Computed values

Crystal & Symmetry & Theory & Remark & K/G & Compressional wave velocity [km s⁻¹] & Sound velocity v$_{T}$ (shear mode) [km s⁻¹] & Average acoustic velocity [km s⁻¹] & Debye temp. [K] & Minimum lattice thermal conductivity κ$_{min}$ [W/(m·K)] \\
\hline
Sr$_{2}$Ir$_{4}$SnGe$_{3}$ & P$\bar{4}$m2, tetragonal & DFT-r2SCAN & metallic, and in good metals electrons carry most of the heat & 2.81 & 4.23 & 2.08 & 2.33 & 258 & 0.64 \\
Ba5P9 & Fdd2 & r2SCAN+rVV10 & metallic, and in good metals electrons carry most of the heat & 2.13 & 4.11 & 2.21 & 2.47 & 244 & 0.52 \\
Cu$_{3}$Se$_{2}$S & Cmcm, orthorhombic & DFT-r2SCAN & metallic, and in good metals electrons carry most of the heat & 3.28 & 4.38 & 2.04 & 2.29 & 258 & 0.67 \\
Nb$_{3}$Sb$_{2}$S$_{6}$ & P6$_{3}$/mcm, hexagonal & DFT-r2SCAN & metallic, and in good metals electrons carry most of the heat & 2.51 & 4.77 & 2.43 & 2.72 & 289 & 0.68 \\
Sr$_{2}$Fe$_{2}$Ge$_{2}$N & C2/m, monoclinic & DFT-r2SCAN & metallic, and in good metals electrons carry most of the heat & 1.44 & 4.47 & 2.68 & 2.97 & 328 & 0.75 \\
MgZrNiCu & F$\bar{4}$3m, cubic & DFT-r2SCAN & metallic, and in good metals electrons carry most of the heat & 2.53 & 5.33 & 2.71 & 3.04 & 363 & 0.96 \\
KLi$_{4}$NbO$_{5}$ & P$\bar{1}$, triclinic & DFT-r2SCAN & - & 1.60 & 6.45 & 3.76 & 4.17 & 561 & 1.6 \\
KSrHgBi & F$\bar{4}$3m, cubic & r2SCAN+rVV10 & - & 1.44 & 2.80 & 1.68 & 1.86 & 172 & 0.33 \\
BaInGe2S6 & C2/c & r2SCAN+rVV10 & metallic, and in good metals electrons carry most of the heat & 3.09 & 4.15 & 1.97 & 2.22 & 228 & 0.53 \\
Ca3Ag2Zn2Sb4 & P-3m1 & r2SCAN+rVV10 & metallic, and in good metals electrons carry most of the heat & 2.03 & 3.91 & 2.13 & 2.38 & 241 & 0.53 \\
CaMnF$_{6}$ & Fm$\bar{3}$m, cubic & r2SCAN+U & - & 2.51 & 6.15 & 3.14 & 3.51 & 410 & 1.1 \\
Ca6AuSb2 & P-62m & r2SCAN+rVV10 & metallic, and in good metals electrons carry most of the heat & 1.53 & 4.29 & 2.53 & 2.80 & 269 & 0.54 \\
Ti$_{6}$FeSb$_{2}$ & P$\bar{6}$2m, hexagonal & DFT-r2SCAN & metallic, and in good metals electrons carry most of the heat & 2.17 & 5.66 & 3.02 & 3.38 & 388 & 0.97 \\
Sr$_{2}$SnGeSe$_{5}$ & Cmc2$_{1}$, orthorhombic & r2SCAN+rVV10 & metallic, and in good metals electrons carry most of the heat & 1.97 & 3.62 & 1.99 & 2.22 & 220 & 0.47 \\
Hf$_{2}$ZrSb & Cmcm, orthorhombic & DFT-r2SCAN & metallic, and in good metals electrons carry most of the heat & 3.25 & 3.89 & 1.81 & 2.04 & 215 & 0.52 \\
CaCoIrGe$_{2}$ & I$\bar{4}$m2, tetragonal & DFT-r2SCAN & metallic, and in good metals electrons carry most of the heat & 1.58 & 4.83 & 2.83 & 3.14 & 363 & 0.88 \\
Bi$_{2}$GeO$_{5}$ & C2/c, monoclinic & DFT-r2SCAN & - & 2.01 & 3.35 & 1.83 & 2.04 & 243 & 0.62 \\
MgAg$_{2}$Zn & I$\bar{4}$m2, tetragonal & DFT-r2SCAN & metallic, and in good metals electrons carry most of the heat & 3.20 & 3.99 & 1.88 & 2.11 & 246 & 0.66 \\
Hf$_{2}$VFe$_{3}$ & R$\bar{3}$m, rhombohedral & DFT-r2SCAN & metallic, and in good metals electrons carry most of the heat & 1.63 & 4.77 & 2.77 & 3.07 & 372 & 0.95 \\
Y8InS4 & I4/m & r2SCAN+rVV10 & metallic, and in good metals electrons carry most of the heat & 1.77 & 5.08 & 2.88 & 3.21 & 326 & 0.70 \\
Zr$_{3}$NiAl$_{3}$Si$_{2}$ & P$\bar{6}$2m, hexagonal & DFT-r2SCAN & metallic, and in good metals electrons carry most of the heat & 1.79 & 6.78 & 3.84 & 4.27 & 500 & 1.2 \\
Ca4Ta6O19 & I23 & DFT-r2SCAN & - & 3.10 & 4.76 & 2.26 & 2.54 & 316 & 0.90 \\
LaFeN$_{3}$ & P$\bar{1}$, triclinic & DFT-r2SCAN & - & 2.34 & 5.44 & 2.84 & 3.18 & 400 & 1.1 \\
NbRh$_{4}$Pt$_{4}$ & I4/mmm, tetragonal & DFT-r2SCAN & metallic, and in good metals electrons carry most of the heat & 2.08 & 5.24 & 2.84 & 3.17 & 385 & 1.0 \\